Computed values

intermetallic MgPtGa [No. 194]; PET-OMat-S (machine-learned potential); volume 16.6 Å3/atom
intermetallic Pt₂Mg₃Ag₃ [No. 166], 2 + 2 superlattice; DFT (PBEsol); volume 16.5 Å3/atom
lanthanum scandium zirconium phosphide LaScZr₂P₄ [No. 11], 2 + 2 superlattice; DFT (r2SCAN); volume 20.7 Å3/atom
BAl₂PSb₂ [No. 44]; DFT (r2SCAN); volume 22.4 Å3/atom
LiNbO3-type magnesium metatitanate [No. 161]; DFT (PBEsol); average electron effective mass 1.81 m_0
NaAgCd2In2S6 [Pm], 1 + 1 superlattice; hybrid DFT (HSE06); mean bond length at the Ag site for 4-fold coordination 2.591 Å; mean bond length at the Na site for 4-fold coordination 2.703 Å
Mn5Co [Cmmm]; DFT (PBEsol) (remark: doubtful); density of states within about 0.4 eV of the Fermi energy 1.063 states/eV per atom; highest spin magnetic moment among all atomic sites 1.763 μ_B
PbSeS [No. 18], 2 + 2 superlattice; DFT (PBEsol); threshold energy for strong absorption (10 per micrometer) 0.945 eV; reflectance at 589 nm 34.93 %; RI at 589 nm 3.449; extinction coefficient at 589 nm 1.186; RI at 193 nm 1.352; extinction coefficient at 193 nm 1.913
yttrium copper phosphide YCu₃P₂ [No. 164]; DFT (LDA); theoretical bandgap energy 0.00 eV
Co2CuSn [Amm2]; DFT (PBEsol); volume 12.7 Å3/atom
samarium oxybromide [No. 129]; OFR2 (remark: doubtful: the average over energy may be far from the value at the Fermi level itself, and can even change the other way); density of states within about 0.4 eV of the Fermi energy 1.353 states/eV per atom
intermetallic MoFeIr₂ [No. 123]; MACE-MPA-0 (machine-learned potential); formation energy -0.18 eV per atom
CdI2-type zirconium ditelluride; rev-vdW-DF2; density of states within about 0.4 eV of the Fermi energy 0.355 states/eV per atom
intermetallic Pd₃Sn [No. 59]; DFT (PBEsol); density of states within about 0.4 eV of the Fermi energy 0.407 states/eV per atom
SnPbO2 [Pbcm], 2 + 2 superlattice; DFT (LDA); theoretical bandgap energy 1.23 eV
In₄AlBP₂Bi₄ [No. 21], 1 + 1 superlattice; DFT (r2SCAN); density of states within about 0.4 eV of the Fermi energy 0.089 states/eV per atom